* interstitial O in a TaN(001)/a-HfO2/TaN(001) stack, 3.3 Å inside the electrode from interface 1, 8.0×10¹³ per cm²: DFT (PBEsol) (remark: one site in one model; includes a wider rearrangement of the stack; not checked against measurements) E_f(E_F,electrode) relative to molecular O2 -0.70 eV
* interstitial H in a stack of orthorhombic Hf0.5Zr0.5O2 between W(001) electrodes with 6.0 more O per nm², 8.5 Å from the electrode's outer plane at interface 2, in the orthorhombic Hf0.5Zr0.5O2, 7.5×10¹³ per cm²: hybrid DFT (HSE06) (remark: one site in one model; only one void was searched; not checked against measurements) E_f(E_F,electrode) relative to molecular H2 0.89 eV
* Pt vacancy in a stack of amorphous HfO2 between Pt(111) electrodes, in the electrode's outer plane at interface 1, at a site bonded to 1 O + 9 Pt, 9.9×10¹³ per cm²: DFT (PBEsol) (remark: one site in one model; not checked against measurements) formation energy at the electrode's Fermi level (against fcc Pt) 1.06 eV
* Si on Hf's site in a stack of monoclinic HfO2(010) between TiN(001) electrodes, 3.1 Å from the electrode's outer plane at interface 1, in the monoclinic HfO2, at a site bonded to 7 O, 9.4×10¹³ per cm²: DFT (r2SCAN) (remark: one site in one model; includes another atom's leaving its site; includes a wider rearrangement of the stack; not checked against measurements) formation energy with electrons exchanged at the electrode Fermi level and atoms exchanged with silicon and hcp hafnium 2.03 eV
* W vacancy in a stack of monoclinic HfO2(010) between W(110) electrodes, in the electrode's outer plane at interface 1, at a site bonded to 2 O + 8 W, 9.4×10¹³ per cm²: DFT (PBEsol) (remark: one site in one model; not checked against measurements) formation energy at the electrode's Fermi level (against bcc W) 1.02 eV
* a Ti vacancy in a stack of amorphous HfO2 and amorphous SiO2 between TiN(001) electrodes with 1.7 more O per nm², in the electrode's outer plane at interface 1 (with the amorphous HfO2), at a site bonded to 5 N + 1 O, 8.6×10¹³ per cm²: DFT (PBEsol) (remark: one site in one model; not checked against measurements) formation energy at the electrode's Fermi level (against hcp Ti) 4.35 eV
* interstitial H in a TiN(001)/m-ZrO2(010)/TiN(001) stack with an excess of 5.5 O per nm², 10.9 Å from the electrode's outer plane at interface 1, in the monoclinic ZrO2, 9.2×10¹³ per cm²: DFT (r2SCAN) (remark: one site in one model; only one void was searched; not checked against measurements) E_f(E_F,electrode) relative to molecular H2 0.87 eV
* oxygen vacancy in an O-rich W(110)/a-SiO2/W(110) stack (1.8 additional O per nm²), 3.9 Å from the electrode's outer plane at interface 1, in the amorphous SiO2, at a site bonded to 2 Si, 8.8×10¹³ per cm²: LAK (remark: one site in one model; not checked against measurements) E_f(E_F,electrode) relative to molecular O2 4.77 eV, scavenging energy for moving this site's O to an interstitial site inside the electrode (negative = favourable) 5.48 eV, reaction energy for moving this site's oxygen atom to the nearer interface (negative = exothermic) 0.65 eV
* interstitial N in a stack of monoclinic HfO2(001) between Ti3AlC(001) electrodes, in the electrode's outer plane at interface 1, 7.5×10¹³ per cm²: DFT (r2SCAN) (remark: one site in one model; not checked against measurements) E_f(E_F,electrode) relative to molecular N2 -2.76 eV
* O vacancy in an O-enriched stack of monoclinic HfO2(010) between Mo(110) electrodes, 5.6 extra O per nm², 4.5 Å from the electrode's outer plane at interface 1, in the monoclinic HfO2, at a site bonded to 3 Hf, 9.4×10¹³ per cm²: DFT (r2SCAN) (remark: one site in one model; not checked against measurements) E_f(E_F,electrode) relative to molecular O2 6.59 eV, scavenging energy for moving this site's O to an interstitial site inside the electrode (negative = favourable) 5.74 eV, reaction energy for moving this site's oxygen atom to the nearer interface (negative = exothermic) 2.69 eV
* O_i defect in a TiN(001)/a-Ta2O5/TiN(001) capacitor stack with an added O areal density of 5.2 nm⁻², 2.3 Å inside the electrode from interface 1, 8.6×10¹³ per cm²: DFT (r2SCAN) (remark: one site in one model; the defect moves or rebonds away from this site; includes a wider rearrangement of the stack; not checked against measurements) E_f(E_F,electrode) relative to molecular O2 0.17 eV
* interstitial H in a stack of orthorhombic Hf0.5Zr0.5O2 between TiN(111) electrodes with 5.6 more O per nm², 2.2 Å from the electrode's outer plane at interface 2, 6.3×10¹³ per cm²: DFT (r2SCAN) (remark: one site in one model; not checked against measurements) E_f(E_F,electrode) relative to molecular H2 0.42 eV